Calculated properties

1. orthorhombic YIrZn [No. 63]: GGA-PBEsol lowest optical phonon at the zone centre (negative if imaginary) 87.45 cm⁻¹, electron-phonon coupling constant λ 0.323, electrons' mean free path at 300 K 6.972 nm
2. orthorhombic Zr3NiO [No. 63], under biaxial strain of -0.75% in the (010) plane: GGA-PBEsol lowest optical phonon at the zone centre (negative if imaginary) 87.82 cm⁻¹
3. tetragonal Mg2Zn3O5 [No. 139]: GGA-PBEsol lowest optical phonon at the zone centre (negative if imaginary) 102.6 cm⁻¹, mean lattice thermal conductivity at 300 K 12.75 W/(m K), lattice thermal conductivity across the c axis at 300 K 13.65 W/(m K), mean lattice thermal conductivity at 300 K with a single isotope of each element 12.94 W/(m K)
4. orthorhombic BaNiO2 [No. 63], applied [001]–[010] shear of +3.6%: rigid-ion Morse (force field) (remark: doubtful: it relaxed to a cell whose proportions differ from the given one's by over 8%) lowest optical phonon at the zone centre (negative if imaginary) 52.82 cm⁻¹